Co3 Mn4 Rh1 in I4/mmm
functional: PET-OMat-S (machine-learned potential)
GH: 83.67 GPa
polycrystalline Young's modulus (Hill): 219.2 GPa
elastic constant C11: 318.1 GPa
elastic constant C12: 102.4 GPa
elastic constant C13: 154.0 GPa
elastic constant C33: 273.9 GPa

Ba4 In2 Se3 Te5 in P1
functional: PET-OMAD-S (machine-learned potential)
GH: 12.11 GPa
polycrystalline Young's modulus (Hill): 31.63 GPa
highest zone-center phonon frequency of the computed cell: 214.8 cm⁻¹
Hill-averaged Poisson ratio: 0.306
polycrystalline longitudinal elastic wave velocity vl: 2.750 km s⁻¹
shear sound speed (polycrystalline): 1.455 km s⁻¹